Simulation summary

Within PBEsol, Cs₂TiBr₄Cl₂ (space group I4/mmm, no. 139) is found to have a mean electron mass of 1.74 m_e.
Ga₃AlPSb₃ (space group Pmm2, no. 25) was studied in mTASK, where its mean electron mass equals 0.16 m_e.
Within GAM, BaSrSb₂O₄Cl₂ (space group Amm2, no. 38) is found to have a mean electron mass of 0.84 m_e.
Within MS1, In3Ga2Tl2P7 (space group R3m) is found to have a mean electron mass of 0.04 m_e.
Within PBEsol, ZnSc₂GeN₄ (space group I4̄, no. 82) is found to have a mean electron mass of 1.23 m_e.
Within PBEsol, K₃InCl₆ (space group R3̄, no. 148) is found to have a mean electron mass of 0.67 m_e.
Within vdW-DF3-opt1, aluminum orthoniobate (space group F4̄3m, no. 216) (remark: doubtful) is found to have a mean electron mass of 0.70 m_e.
Cd₃Hg₂S₄Se (space group R3m, no. 160) was studied in PBEsol (remark: doubtful: the gap is so narrow that the bands may be inverted), where its mean electron mass equals 0.04 m_e.
Sb2PS2 (space group C2/m) was studied in HSE06+D3(BJ), where its mean electron mass equals 0.16 m_e.
Within TASK, NaZnP (space group P6̄m2, no. 187) is found to have a mean electron mass of 0.62 m_e.
Mg4SiGeO8 (space group P3m1) was studied in r2SCAN+D3(BJ), where its mean electron mass equals 0.43 m_e.
rubidium tantalate (space group R3̄, no. 148) was studied in revTPSS, where its mean electron mass equals 4.88 m_e.